With DFT (PBEsol), we obtain for random substitution of silicon by cobalt in Co₂Si (dicobalt silicide) (Pnma) (12.0 per 100 lattice sites, or 36% of the Si sites, begun with parallel moments) (remark: any ferromagnetism of this host is weak, and may not be real) an average magnitude of the atomic magnetic moments of 0.81 μB and a largest local magnetic moment magnitude of 1.76 μB. With LDA on PBEsol geometries, we obtain for Si lattice sites left vacant at random in YSi (yttrium monosilicide) (Cmcm) (6.2 per 100 lattice sites, or 12% of the Si sites, begun with parallel moments) (remark: relaxed without spin) an average magnitude of the atomic magnetic moments of 0.00 μB and a largest local magnetic moment magnitude of 0.00 μB.